DFT results

shorted metal/AlN/metal structure ((0001)-oriented wurtzite film, Ru(0001) electrodes), 8 cation planes thick, hcp Ru strained to fit the film, abrupt single-domain model, with 1 N added for each outermost cation at its top interface, polarized toward the top interface by r2SCAN+rVV10 (remark: not checked against measurements; includes any change in the interface's reconstruction) → energy change from the stoichiometric interface (relative to N2 at 0 K, uncorrected) -0.97 eV per N added